Calculated properties

Within r2SCAN, EuGdP2O8 (space group I-4m2, no. 119) is found to have a field gradient Vzz (Gd) of -8.46 ×10²¹ V/m², a field gradient's asymmetry (Gd) of 0.18, a quadrupole coupling size (Gd) of 260 MHz and a highest NQR line (Gd) of 131 MHz.